Relaxed structures from a DFT study of the reaction AlI3* → AlI2* + I* on Al/Ir-terminated IrAl(110) precovered with 7.8 Cl per nm²

They can include metastable forms and reference structures, such as a clean host or a free molecule. Learned potentials proposed many of the starting structures, and made any amorphous part.

A slab (Al32Cl8Ir32), relaxed in rev-vdW-DF2 with the first 32 atoms held:
72
Lattice="10.4141 0 0 -3.4714 9.8185 0 0 0 25" pbc="T T F"
Ir 0.868 1.227 6
Al 3.471 1.227 6
Ir 6.075 1.227 6
Al 8.678 1.227 6
Al 0 3.682 6
Ir 2.603 3.682 6
Al 5.207 3.682 6
Ir 7.81 3.682 6
Ir -0.868 6.136 6
Al 1.736 6.136 6
Ir 4.339 6.136 6
Al 6.943 6.136 6
Al -1.736 8.591 6
Ir 0.868 8.591 6
Al 3.471 8.591 6
Ir 6.075 8.591 6
Al 0 0 8.126
Ir 2.603 0 8.126
Al 5.207 0 8.126
Ir 7.81 0 8.126
Ir -0.868 2.455 8.126
Al 1.736 2.455 8.126
Ir 4.339 2.455 8.126
Al 6.943 2.455 8.126
Al -1.736 4.909 8.126
Ir 0.868 4.909 8.126
Al 3.471 4.909 8.126
Ir 6.075 4.909 8.126
Ir -2.603 7.364 8.126
Al 0 7.364 8.126
Ir 2.603 7.364 8.126
Al 5.207 7.364 8.126
Ir 0.856 1.235 10.225
Al 3.471 1.228 10.237
Ir 6.086 1.22 10.225
Al 8.678 1.227 10.237
Al -0.001 3.682 10.237
Ir 2.615 3.674 10.225
Al 5.206 3.682 10.237
Ir 7.799 3.69 10.226
Ir -0.857 6.128 10.226
Al 1.736 6.137 10.237
Ir 4.328 6.145 10.225
Al 6.943 6.136 10.237
Al -1.736 8.591 10.237
Ir 0.856 8.599 10.226
Al 3.471 8.591 10.237
Ir 6.085 8.584 10.225
Ir 7.714 0.068 12.227
Ir -0.772 2.386 12.229
Ir 4.242 2.523 12.228
Ir 6.17 4.842 12.228
Ir 0.772 4.977 12.228
Ir 2.7 7.296 12.228
Ir 7.714 7.432 12.227
Ir -0.773 9.75 12.228
Al 5.206 0 12.636
Al 10.413 0 12.642
Al 1.735 2.455 12.635
Al 6.942 2.455 12.639
Al -1.736 4.909 12.638
Al 3.471 4.909 12.643
Al 0 7.364 12.638
Al 5.206 7.364 12.637
Cl 1.707 0.629 14.436
Cl 5.233 1.822 14.434
Cl 8.65 3.083 14.436
Cl 1.762 4.28 14.436
Cl 5.18 5.54 14.436
Cl -1.711 6.729 14.434
Cl 1.708 7.995 14.435
Cl 5.23 9.188 14.436
